[DFT (LDA)] rhombohedral MgHg3S3Se (R3m, no. 160), point defect Mg_Hg^{0} (next to 3 S and 1 Se), 32-atom supercell, referenced to the pure elements (remark: doubtful: it includes the strain energy of another functional's geometry): defect formation energy = -2.15 eV
[OFR2] trigonal LaYGa2Al2 (P-3m1, no. 164) (remark: doubtful: it includes the strain energy of another functional's geometry): energy of formation = -0.65 eV/atom
[r2SCAN+rVV10] PdNi5 (P-3m1), (10-10) surface, 4.4 Å film: work function = 4.68 eV
[DFT-PBEsol] monoclinic Sc5GaN6 (C2/m, no. 12) (remark: without LO-TO splitting): top optical phonon = 643 cm-1
[GFN1-xTB (tight binding)] SiC (Imm2): density of states within about 0.4 eV of the Fermi level = 0.216 states/eV per atom
[DFT-r2SCAN] HfTiGe (P4/nmm), neutral Ti-on-Hf antisite, 24-atom cell: mean outward shift of the defect site's first shell of neighbours = -0.038 Å, largest shift of a host atom = 0.039 Å
[optB88-vdW] MoSi2-type Ti2Pd (I4/mmm, no. 139): density of states within about 0.4 eV of the Fermi level = 0.806 states/eV per atom
[DFT (LDA)] MnAuZn6 (P4/mmm): density of states within about 0.4 eV of the Fermi level = 0.368 states/eV per atom, spin polarisation near the Fermi level = -22.84 %, largest spin moment on one atom = 2.727 μB
[HISS] orthorhombic MoPt2Si3 (Pmc21, no. 26), point defect Co_Pt (10-fold site), substituted fraction x = 1/8: density of states within about 0.4 eV of the Fermi level = 0.133 states/eV per atom
[DFT-PBEsol] Sr2RuGa6 (P-3), Cd substituting for Ga, 1 in 18: density of states within about 0.4 eV of the Fermi level = 0.456 states/eV per atom
[DFT-PBEsol] Bi2Ti2O7 (C2/m): lowest optical phonon at the zone centre (negative if imaginary) = 73.50 cm⁻¹
[DFT-r2SCAN] SrRh2As2 (I4/mmm), (100) surface, 6.0 Å film: work function = 4.11 eV
[DFT-PBEsol] cubic Ti6PtSn (Pm-3, no. 200), point defect Zn_Pt, substituted fraction x = 1/4: substitution energy = 1.94 eV
[HSE12s] (1 1 0) tetragonal ScAuAg surface (P4/mmm, no. 123), film thickness 5.0 Å: density of states within about 0.2 eV of the Fermi level = 0.662 states/eV per atom
[r2SCAN+D3(BJ)-ATM] rhombohedral Cd4Hg3S6Se (R3m, no. 160): calculated gap between filled and empty levels = 0.171 eV
[HSEsol] hexagonal ZrO, point defect Co_Zr (3-fold site), substituted fraction x = 1/18: density of states within about 0.4 eV of the Fermi level = 0.167 states/eV per atom